Calculated properties

Task: estimate the DFT-r2SCAN result for a substitutional Ta impurity at the Mo site in YMoN3 (C2/c, #15) (1 of 8 replaced).
Answer: calculated width of the largest electronic gap close to EF 1.913 eV and calculated E_LUMO − E_HOMO 0.337 eV

Task: estimate the DFT-PBEsol result for CaAu2Si2(100) (I4/mmm, #139) (d_slab = 10.8 Å).
Answer: surface energy 1.1 J/m2

Q: What does DFT-PBEsol give for a substitutional Au impurity at the Pd site in V6PdSb (Pm-3, #200) (1 of 4 replaced)?
A: The substitution energy E_sub is 0.0 eV.

Task: estimate the DFT (LDA) result for Li2MgZnN2(11-20) (R3m, #160) (d_slab = 8.7 Å).
Answer: electron affinity χ 3.2 eV